- Cs₂K₂Mg₄SbAs₃ [I4mm, no. 107]: GGA-PBEsol harmonic mean of the directional hole effective masses 0.559 m_0, polycrystalline shear modulus in the Voigt-Reuss-Hill approximation 13.90 GPa, E_VRH 34.33 GPa, maximum phonon frequency at Γ (simulation cell) 305.2 cm⁻¹, mixing enthalpy with respect to P4mm CsKMg₂Sb₂ and P4mm CsKMg₂As₂ 11.60 meV/atom, Poisson's ratio (Hill) 0.235
- RbCaAt₃ [P6₃/mmc, no. 194]: r²SCAN+D3(BJ)-ATM harmonic mean of the directional hole effective masses 0.834 m_0
- K₂ScSbTe₃S [Pm, no. 6]: HLE17 harmonic mean of the directional hole effective masses 1.551 m_0
- scandium gallium aluminum nitride (ScGaAl₂N₄) [P2/m, no. 10]: TM harmonic mean of the directional hole effective masses 0.506 m_0
- Mg₂Zn₂Se₃Te [Cm, no. 8]: GGA-PBEsol (remark: doubtful) harmonic mean of the directional hole effective masses 0.272 m_0
- Cs2BaCl4 [I4/mmm]: HSE (remark: doubtful) harmonic mean of the directional hole effective masses 3.931 m_0
- Rb2NaAsBr2Cl4 [I4/mmm]: r²SCAN+rVV10 (remark: doubtful) harmonic mean of the directional hole effective masses 2.303 m_0
- barium tin telluride (BaSn₂Te₃) [P3̄m1, no. 164]: TM harmonic mean of the directional hole effective masses 0.201 m_0
- Mg₂AsN₃ [Cmc2₁, no. 36]: LDA harmonic mean of the directional hole effective masses 1.277 m_0, polycrystalline shear modulus in the Voigt-Reuss-Hill approximation 73.31 GPa, E_VRH 188.2 GPa, Poisson's ratio (Hill) 0.283, polycrystalline P-wave velocity 7.884 km/s
- BaSr2CaS4 [P2/m]: r²SCAN+D3(BJ)-ATM harmonic mean of the directional hole effective masses 0.566 m_0, maximum phonon frequency at Γ (simulation cell) 270.6 cm⁻¹
- rubidium sodium indium bromide (Rb₂NaInBr₄) [P2/m, no. 10]: GGA-PBEsol harmonic mean of the directional hole effective masses 1.224 m_0, polycrystalline shear modulus in the Voigt-Reuss-Hill approximation 7.34 GPa, E_VRH 19.25 GPa, Poisson's ratio (Hill) 0.312, polycrystalline P-wave velocity 2.690 km/s
- In₂Ga₂TeSeS₂ [Cm, no. 8]: rVV10 (remark: doubtful: the gap is so narrow that the bands may be inverted) harmonic mean of the directional hole effective masses 0.169 m_0